Simulation summary

Compound; Space group; Method; Result
CaNiSb; #109; r²SCAN; "nickel 3d occupation number per atom 9.1; centre of gravity of the occupied Ni 3d states with respect to the Fermi energy -1.43 eV; antimony 5s occupation number per atom 1.7; centre of gravity of the occupied Sb 5s states with respect to the Fermi energy -9.71 eV; antimony 5p occupation number per atom 4.3; centre of gravity of the occupied Sb 5p states with respect to the Fermi energy -2.93 eV"
SrCu2(BO3)2; #140; r2SCAN+U; largest spin magnetic moment in an atom-centered sphere 0.68 Bohr magnetons
Y7Au2Se2; #44; r²SCAN; "average atomic basin volume of yttrium from Bader analysis 20.4 Å^3; average atomic basin volume of gold from Bader analysis 40.4 Å^3; average atomic basin volume of selenium from Bader analysis 33.2 Å^3"
Ra2LuPuO6; #225; r2SCAN+U; E_form -3.36 eV atom⁻¹
La2Mg4PdAu; Amm2; r²SCAN; N(EF) including spin-orbit coupling 0.51 per eV per atom
tetragonal spinel LiZnNbO4; -; r2SCAN shifted to the HSE06 gap; "refractive index at 589 nm (E ⊥ c) 2.08; refractive index nc at 589 nm 2.09"
SrMg5Ni2; #71; r²SCAN; "bare Drude plasma energy 4.92 eV; minimum principal-axis bare plasma energy ħω_p,min 4.68 eV; position of the lowest plasmon resonance 10.46 eV; plasmonic quality factor −ε1/ε2 at 633 nm 0.47; fraction of incident sunlight absorbed by an opaque specimen 28 %; visible light transmission (VLT) through a 10 nm film 26 %"
HoZnIn; #194; r²SCAN; "imaginary part of the interband dielectric function at 3 eV 14; imaginary part of the interband dielectric function at 5 eV 7.9"
Ag2Au4In; I4/mmm; r²SCAN; "imaginary part of the interband dielectric function at 0.5 eV 114; imaginary part of the interband dielectric function at 0.75 eV 44; imaginary part of the interband dielectric function at 1 eV 31; imaginary part of the interband dielectric function at 1.25 eV 17; imaginary part of the interband dielectric function at 1.5 eV 11; imaginary part of the interband dielectric function at 2 eV 6.9"
C10H16CoO10; P-1; r2SCAN+U+rVV10; net spin moment 0.08 μ_B/atom
Cu6GaO8Cl; #225; r²SCAN; "average QTAIM charge of Cu 1.21 e; average QTAIM charge of Ga 1.97 e; average QTAIM charge of Cl -0.77 e; average QTAIM charge of O -1.06 e"
MgNi2Cu3; #191; r²SCAN; "lightness (L*) 77; a* (CIELAB colour) 4; colour coordinate b* -5; chroma (C*ab) 6"
YVRu2; P4/mmm; r²SCAN; "distance between the nearest vanadium and ruthenium atoms 2.60 angstrom; distance between the nearest yttrium and ruthenium atoms 2.97 angstrom"
Ca2LaInO; P4/mmm; r²SCAN; "indium 5p occupation number per atom 3.2; centre of gravity of the occupied In 5p states with respect to the Fermi energy -1.34 eV; oxygen 2p occupation number per atom 5.1; centre of gravity of the occupied O 2p states with respect to the Fermi energy -5.47 eV"
YAg5; F-43m; r²SCAN; "lightness (L*) 83; a* (CIELAB colour) 0.00; colour coordinate b* 10; chroma (C*ab) 10"
NdSe2; #129; r²SCAN; E_form -1.86 eV atom⁻¹
SrMgMn(PO4)2; #2; r2SCAN+U; mh* (5° from b) 30 m0
CeZrSe4; #12; r2SCAN+rVV10; "hole effective mass at 8° from the normal to the bc plane 0.82 m0; hole effective mass mh* at 8° from [001] 2.2 m0; hole effective mass along the b axis 2.4 m0"
Fe2OF3; #63; r2SCAN+U shifted to the HSE06 gap; "refractive index n (λ → ∞) 1.84; high-frequency dielectric constant 3.40; n at 589 nm 1.95; double refraction at long wavelengths 0.218; Δn(589 nm) 0.302; E_onset (direct absorption, α = 1/μm) 2.92 eV"
ordered Sn2SbTe0.5Se0.5; #42; r2SCAN+rVV10; "lightness (L*) 88; a* (CIELAB colour) -2; colour coordinate b* 0.00; chroma (C*ab) 2"
Tl2FeCl4; #4; HSE06; calculated bandgap energy 3.48 eV
La2RhTl8; #123; r²SCAN; g(EF) 0.44 per eV per atom
Ba4Rh2CuZn; #187; r2SCAN+rVV10; "shear modulus μ 5.4 GPa; modulus of elasticity 15.0 GPa; negative ratio of transverse to axial strain 0.39; crystal density 5.19 g/cm^3; bulk modulus of elasticity 19.5 GPa; universal anisotropy index (5G_V/GR + KV/KR − 6) 16"
Ag2Au3; #139; r²SCAN; "imaginary part of the interband dielectric function at 0.5 eV 23; imaginary part of the interband dielectric function at 0.75 eV 25; imaginary part of the interband dielectric function at 1 eV 13; imaginary part of the interband dielectric function at 1.25 eV 5.0; imaginary part of the interband dielectric function at 1.5 eV 2.6; imaginary part of the interband dielectric function at 2 eV 1.1"
Y4SeS3; Pm-3m; r²SCAN; "EFG Vzz (Se) 0.00 ×10²¹ V/m²; EFG Vzz (S) 0.06 ×10²¹ V/m²; EFG asymmetry parameter η at the S site 0.00; S NQCC (absolute value) 0.099 MHz; highest-frequency S NQR line 0.049 MHz"
SrCa6Rh; C2/c; r²SCAN; "shear modulus μ 10.2 GPa; modulus of elasticity 25.4 GPa; negative ratio of transverse to axial strain 0.25; crystal density 2.22 g/cm^3; bulk modulus of elasticity 16.9 GPa; universal anisotropy index (5G_V/GR + KV/KR − 6) 0.30"
Y4In2O; #139; r²SCAN; "wavelength of the dip in reflectivity 400 nm; reflectance at the local minimum of the reflection spectrum 33 %"
Sc2CuGa3; #69; r²SCAN; mean imaginary part of the interband dielectric function from 800 to 2500 nm 21
AuTeBr8; #2; r2SCAN+rVV10; "average QTAIM charge of Au 0.53 e; average QTAIM charge of Te 1.42 e; average QTAIM charge of Br -0.24 e"
Ba3AuN; #11; r2SCAN+rVV10; "average QTAIM charge of Ba 1.11 e; average QTAIM charge of Au -1.52 e; average QTAIM charge of N -1.81 e"
CaCO3; #2; r²SCAN; "C44 22.6 GPa; C55 29.6 GPa; C66 55.8 GPa; C14 -6.8 GPa; C15 11.3 GPa; C16 -5.5 GPa"
SnTe2; #164; r2SCAN+rVV10; "partial DOS of Sn 5s states at EF per eV and Sn atom 0.10; partial DOS of Sn 5p states at EF per eV and Sn atom 0.020; partial DOS of Te 5s states at EF per eV and Te atom 0.007; partial DOS of Te 5p states at EF per eV and Te atom 0.40"